Simulation summary

| formula | system | functional | remark | ⁶⁷Zn quadrupole coupling constant (C_Q) [MHz] |
|---|---|---|---|---|
| amorphous Ga-Zn oxide (Ga:Zn = 1:5) | Zn atom (bonded to 3 O and 1 H; to 4 O without the defect; 1.62 Å from the defect) at interstitial H (charge -1; as H on metal; nearest metals Zn at 1.6 Å, Zn at 1.6 Å, Zn at 2.8 Å, Zn at 2.9 Å and Zn at 3.2 Å) | LAK on r²SCAN geometries | such values missed their lab check; a learned potential made the glass; usually not the lowest form at this charge; includes a lasting rearrangement of the glass | 12.4 |
| amorphous indium-zinc oxide (1:5 In:Zn) | Zn atom (bonded to 4 O; 3.73 Å from the defect) at an O vacancy (charge +2; the missing O was bonded to 4 Zn; nearest metals Zn at 2.1 Å, Zn at 2.4 Å, Zn at 2.5 Å, Zn at 3.1 Å and Zn at 3.2 Å) | HSE06 on r²SCAN geometries | such values missed their lab check; a learned potential made the glass; includes a lasting rearrangement of the glass | 18.2 |